First-principles data

formula & space group & functional & result \\
\hline
C$_9$H$_{11}$N$_3$O$_2$S & #9 & r2SCAN+rVV10 & N 2p orbital occupancy per atom 3.4; occupied N 2p band center relative to the valence band maximum -5.82 eV; S 3p orbital occupancy per atom 4.4; occupied S 3p band center relative to the valence band maximum -1.52 eV \\
rutile PbO$_2$ & - & r2SCAN & Pb 6s orbital occupancy per atom 0.9; occupied Pb 6s band centre relative to E$_F$ -6.81 eV; Pb 6p orbital occupancy per atom 0.9; occupied Pb 6p band centre relative to E$_F$ -3.05 eV; O 2p orbital occupancy per atom 4.9; occupied O 2p band centre relative to E$_F$ -1.79 eV \\
Ru$_2$NbGe & #139 & r2SCAN & Ge 4p orbital occupancy per atom 2.8; occupied Ge 4p band centre relative to E$_F$ -4.75 eV \\
Rb$_3$Y$_2$BiSe$_6$ & #12 & r2SCAN+rVV10 & Rb 4p orbital occupancy per atom 6.0; occupied Rb 4p band center relative to the valence band maximum -10.46 eV; Y 4d orbital occupancy per atom 1.7; Bi 6s orbital occupancy per atom 2.0; occupied Bi 6s band center relative to the valence band maximum -9.66 eV; Bi 6p orbital occupancy per atom 2.2 \\
CaCo$_4$Sn$_4$Ge$_2$ & #121 & r2SCAN & Ge 4s orbital occupancy per atom 1.5; occupied Ge 4s band centre relative to E$_F$ -9.13 eV; Ge 4p orbital occupancy per atom 2.9; occupied Ge 4p band centre relative to E$_F$ -3.86 eV \\
Hg3RuO2F6 & P-3m1 & r2SCAN+rVV10 & F 2p orbital occupancy per atom 5.6; occupied F 2p band center relative to the valence band maximum -4.99 eV \\
RbKF3 & Imma & r2SCAN & Rb 4p orbital occupancy per atom 6.0; occupied Rb 4p band center relative to the valence band maximum -7.57 eV; K 3p orbital occupancy per atom 6.0; occupied K 3p band center relative to the valence band maximum -10.39 eV; F 2p orbital occupancy per atom 5.6; occupied F 2p band center relative to the valence band maximum -1.69 eV \\
Y$_6$Ga$_2$O & #14 & r2SCAN & Y 4d orbital occupancy per atom 1.9; occupied Y 4d band centre relative to E$_F$ -1.59 eV; Ga 4s orbital occupancy per atom 1.2; occupied Ga 4s band centre relative to E$_F$ -6.31 eV; Ga 4p orbital occupancy per atom 2.7; occupied Ga 4p band centre relative to E$_F$ -1.59 eV \\
C$_2$H$_8$Cl$_2$CoN$_4$S$_2$ & #9 & r2SCAN+rVV10 & Co 3d orbital occupancy per atom 7.4; occupied Co 3d band center relative to the valence band maximum -2.29 eV; C 2p orbital occupancy per atom 1.9; occupied C 2p band center relative to the valence band maximum -6.79 eV; N 2p orbital occupancy per atom 4.1; occupied N 2p band center relative to the valence band maximum -6.60 eV \\
CaMo$_6$Te$_8$ & #148 & r2SCAN+rVV10 & Mo 4d orbital occupancy per atom 5.3; occupied Mo 4d band centre relative to E$_F$ -2.44 eV; Te 5s orbital occupancy per atom 1.8; occupied Te 5s band centre relative to E$_F$ -11.57 eV; Te 5p orbital occupancy per atom 4.4; occupied Te 5p band centre relative to E$_F$ -3.18 eV \\
Zr$_5$Ga$_3$O & #193 & r2SCAN & O 2p orbital occupancy per atom 4.9; occupied O 2p band centre relative to E$_F$ -6.49 eV \\
Ca$_3$CuAu$_3$ & #12 & r2SCAN & Cu 3d orbital occupancy per atom 9.9; occupied Cu 3d band centre relative to E$_F$ -2.65 eV; Au 5d orbital occupancy per atom 9.8; occupied Au 5d band centre relative to E$_F$ -4.88 eV \\